- cubic RhNaCs<sub>2</sub>F<sub>6</sub> [Fm-3m], +1.5% biaxial strain in the (001) plane: CHGNet 0.3.0 (machine-learned potential) energy relative to the unstrained structure 1.010 meV per atom, average in-plane stress (tensile positive) 0.598 GPa